Calculated properties

[r²SCAN] InGaZnO₄ in a low-density amorphous state at 5.53 g/cm³, Zn atom (bonded to 4 O and 1 H; to 4 O without the defect; 1.81 Å from the defect) at an O vacancy holding two H (charge 0; as two H on metals; the missing O was bonded to 3 In and 1 Ga; nearest metals Ga at 1.9 Å, In at 2.3 Å, In at 2.4 Å, In at 2.8 Å and In at 3.6 Å) (remark: not checked against measurements; a learned potential made the glass; includes a lasting rearrangement of the glass; with the core hole its sign may differ): initial-state zinc 1s core-electron binding energy minus its mean value in the film without defects = -0.23 eV, initial-state zinc 1s core-electron binding energy minus that of the same atom without the defect = 0.09 eV